r²SCAN predicts that an O atom (bonded to 1 In and 2 Zn; to 2 In and 2 Zn without the defect; 3.13 Å from the defect) at an O vacancy holding two H (charge 0; as two H on metals; the missing O was bonded to 1 In, 1 Ga and 1 Zn; nearest metals Ga at 1.7 Å, Zn at 1.8 Å, In at 2.7 Å, Zn at 2.8 Å and In at 3.5 Å) in reduced-density amorphous InGaZnO4 (ρ = 5.24 g cm⁻³) (remark: not checked against measurements; a learned potential made the glass; with the core hole its sign may differ) has an initial-state contribution to the O 1s binding energy shift from the average over O atoms in the defect-free film of -0.40 eV and an O 1s binding energy shift in the initial-state approximation, relative to the same atom without the defect of -0.07 eV.